First-principles data

1. ZrZn₃ (#221): MACE-MPA-0 (machine-learned potential) polycrystalline P-wave velocity 5.274 km/s, isotropic aggregate VS 2.965 km/s, elastic Debye temperature θD 382.2 K
2. Mg3Zn2O5 (Immm): HSE06+BSE ground-state direct-exciton binding energy 0.501 eV, index of refraction n at a wavelength of 589 nm accounting for electron-hole attraction 1.905
3. Ga₂Se₂Te (#109), -4.5% biaxial strain in the (110) plane: DFT-PBEsol (remark: without LO-TO splitting) highest optical phonon frequency at Γ 296 1/cm
4. Ba₆BiSb₂Br₃ (#12): DFT-PBEsol enthalpy of formation -1.56 eV atom⁻¹